Calculated properties

| Compound | System | Method | Bond length Ir-H [Å] | Bond length Ir-Ir [Å] |
|---|---|---|---|---|
| Ir(111) with a quarter monolayer of O adsorbed at fcc hollows in a (2×2) pattern | surface Ir atom (bonded to H and 9 Ir; 1.2 Å below the adsorbate-free surface's top heavy atom) beside adsorbed atomic H, coverage 0.98 per nm² | r²SCAN+rVV10 | 1.59 | 2.72 |